r²SCAN gives the (100) facet of Ru1 V3 (space group Fm$\bar{3}$m) a surface energy of 3.5 J/m^2. r²SCAN predicts that the (10-3) surface of Ti4Ta3GaAlC6 (space group P2/m) has a surface energy of 1.6 J/m^2. r2SCAN+rVV10 gives the (11$\bar{2}$0) facet of Ge2 Mg4 Te3 (space group P6$_{3}$/mmc) a surface energy of 0.6 J/m^2. r²SCAN predicts that the (100) facet of Al7 Hf6 Pd16 (space group Fm$\bar{3}$m) has a surface energy of 1.8 J/m^2. r²SCAN predicts that the (100) facet of Hf7 O16 Pd1 (space group P1) has a surface energy of 1.3 J/m^2. GGA-PBEsol gives the (11$\bar{2}$1) facet of Al1 Be3 Cu1 O5 (space group P6$_{3}$mc) (remark: may be polar) a surface energy of 1.7 J/m^2. r2SCAN+rVV10 predicts that the (0001) facet of Ge1 S1 (space group P6$_{3}$mc) has a surface energy of 0.1 J/m^2. r²SCAN predicts that the (01$\bar{1}$) facet of F32 Li1 Pa4 Tl11 (space group P1) has a surface energy of 0.2 J/m^2. r²SCAN predicts that the (302) facet of Bi2 Cu3 La1 O3 Se3 (space group Pmmn) has a surface energy of 0.5 J/m^2. RPBE predicts that the (11-23) surface of Pd3S2 (space group R32) has a surface energy of 0.4 J/m^2. r²SCAN gives the (12$\bar{3}$2) facet of As1 La3 Se3 (space group R3c) a surface energy of 0.8 J/m^2. r²SCAN gives the (210) facet of As3 O16 Sb1 Sc4 (space group P$\bar{4}$m2) a surface energy of 0.9 J/m^2. GGA-PBEsol predicts that the (10$\bar{1}$0) facet of Ge2 Nb9 S6 (space group P$\bar{6}$2m) has a surface energy of 1.1 J/m^2. r²SCAN predicts that the (110) facet of Na1 Sb1 Se2 (space group Fd$\bar{3}$m) has a surface energy of 0.2 J/m^2. r²SCAN predicts that the (001) facet of Ba9 O30 Sn11 (space group P1) (remark: may be polar) has a surface energy of 1.1 J/m^2. r2SCAN+rVV10 predicts that the (0001) facet of Ga6 Se1 Te5 (space group P$\bar{6}$2m) has a surface energy of 0.1 J/m^2. r2SCAN+rVV10 gives the (10$\bar{1}$) facet of Ag12 As3 Se16 Tc1 (space group Cm) (remark: perhaps lowered by a distortion) a surface energy of 0.4 J/m^2. r²SCAN predicts that the (100) facet of Al1 F5 Mg1 (space group C2/c) has a surface energy of 0.6 J/m^2. r²SCAN predicts that the (110) facet of Be1 Ge1 N2 (space group Pna2$_{1}$) has a surface energy of 2.1 J/m^2. r2SCAN+rVV10 gives the (101) facet of Be2 Cu1 Gd1 Hg16 Se20 (space group P$\bar{4}$) a surface energy of 0.4 J/m^2. r²SCAN gives the (111) facet of ordered Hf$_{0.25}$Zr$_{0.75}$O$_{2}$ (space group P$\bar{4}$2m) a surface energy of 1.3 J/m^2. r2SCAN+rVV10 gives the (112) facet of Cs3 I5 Mg1 (space group I4/mcm) a surface energy of 0.2 J/m^2. r²SCAN gives the (01$\bar{1}$1) facet of Ag1 F4 Y1 (space group P3) a surface energy of 0.7 J/m^2. r2SCAN+rVV10 gives the (100) facet of Cu1 P1 S2 (space group C2/c) a surface energy of 0.1 J/m^2.